[harmonic phonons (r²SCAN+U, with PBEsol+U's Born charges)] α-iron(III) oxide in R-3c: lowest q = 0 optical phonon wavenumber at the r2SCAN+U level (negative for an unstable mode) = 174 1/cm, average vibrational frequency from r2SCAN with a Hubbard U correction = 363 1/cm, r2SCAN+U ZPE = 67.6 meV per atom, maximum phonon frequency (r2SCAN+U) = 663 1/cm, one-dimensional root-mean-square displacement of iron at 0 K from r2SCAN+U = 0.0384 Å, average force constant of iron (r²SCAN+U) = 244 N/m
[DFT-r2SCAN] Al2N3H3 in Cmc2_1: mean atomic volume = 9 Å³/atom